First-principles data

## ZnSnSe (P3m1), on the lattice of HgSnSe
r2SCAN results
remark: without LO-TO splitting
highest zone-center phonon frequency: 118 cm-1

## BaEu3Zn2 (P4mm)
PET-OMat-S (machine-learned potential) results
formation energy: -0.18 eV/atom

## Be3ZnS3Se (P3m1)
PBEsol results
formation energy: -0.92 eV/atom

## Zr2AgAl (Pmmm)
r2SCAN results
remark: doubtful
Drude plasma energy (mean over directions): 5.092 eV

## Co3IrSb4Te4 (R3)
SevenNet-0 (machine-learned potential) results
transverse speed of sound in a polycrystal: 1.871 km/s
elastic Debye temperature: 226.5 K

## LaAgSeS (P3m1)
r2SCAN results
hole mass (harmonic mean over directions): 0.682 m_e

## Zn2GeTe4 (I-4)
PBEsol results
elastic constant C33: 52.64 GPa
elastic constant C44: 26.03 GPa
Poisson's ratio (Hill average): 0.256
longitudinal speed of sound in a polycrystal: 3.334 km/s
transverse speed of sound in a polycrystal: 1.909 km/s
elastic Debye temperature: 205.5 K

## ZrPtPb (F-43m)
r2SCAN results
formation energy: -0.90 eV/atom

## Ag2ZnSiS4 (Pc), -1.5% biaxial strain in the (010) plane
PBEsol results
remark: without LO-TO splitting
highest zone-center phonon frequency: 513 cm-1

## La2AgIn3 (P3m1), at 6 GPa
PBEsol results
density of states within about 0.2 eV of the Fermi level: 0.476 states/eV per atom

## Sn3GeS2Se6 (P3m1), +1.6% biaxial strain in the (0001) plane, other dimensions held
MACE-MPA-0+D3(BJ) (machine-learned potential) results
energy relative to the unstrained cell: 4.839 meV/atom
mean in-plane stress, positive in tension: 1.936 GPa

## KInS3 (Cmc21)
r2SCAN results
mean electron effective mass: 0.35 m_e

## Zr3NiO (Cmcm)
optB88-vdW results
density of states within about 0.2 eV of the Fermi level: 0.701 states/eV per atom

## CdSc4P4S (R3m)
PBEsol results
remark: without LO-TO splitting
highest zone-center phonon frequency: 391 cm-1

## Cd2HfO4 (C2/m)
HSE06 results
formation energy: -2.08 eV/atom

## Zn2SeTe (R-3m)
PET-MAD-S 1.6 (machine-learned potential) results
bulk modulus: 68 GPa

## CoPd3Si8 (Pm-3m)
HSE06 results
theoretical band gap: 0.00 eV

## Mg2Cd3S5 (R3m), at 1 GPa
PET-OMat-S (machine-learned potential) results
volume: 24.5 Å³/atom

## Cs2InCl5 (I4mm)
PET-OMAD-S (machine-learned potential) results
remark: without LO-TO splitting
highest zone-center phonon frequency: 313 cm-1

## CsVN2 (Fd-3m)
r2SCAN results
remark: doubtful
static dielectric constant: 55.1

## Na2LaO6I (R-3), +1% biaxial strain in the (11-20) plane
DD-PBE0 results
theoretical band gap: 5.67 eV

## AgGa2BiSe2 (I-4m2)
HSE06 results
density of states within about 0.2 eV of the Fermi level: 0.044 states/eV per atom

## BaCu2AlS4 (I-42m)
r²SCAN+SOC results
theoretical band gap: 0.00 eV

## RhCu2Al (P4/mmm)
r²SCAN-L results
remark: doubtful: it includes the strain energy of another functional's geometry
formation energy: -0.43 eV/atom

## Ba5La (P4/mmm)
r2SCAN results
highest zone-centre vibration of the computed cell: 78.58 cm⁻¹

## Sc2InN3 (P-3m1)
HSE06 results
volume: 11.8 Å³/atom

## Zr3HfCN3 (P4mm)
MS1 results
formation energy: -1.58 eV/atom

## RaZrO3 (Pm-3m)
HSE06 results
theoretical smallest direct gap: 4.839 eV

## V3Nb3Ir2 (R32)
OFR2 results
density of states within about 0.2 eV of the Fermi level: 0.659 states/eV per atom

## Nb2AuC (P63/mmc)
PBEsol results
phonon-limited resistivity at 300 K: 16.5 μΩ cm

## CdZnGeSe4 (I-4), +2.4% uniaxial strain along [100], other dimensions held
DD-RSH-CAM results
theoretical smallest direct gap: 2.088 eV

## InAlTe3 (Cmc21)
HSE06+D3(BJ) results
volume: 30.4 Å³/atom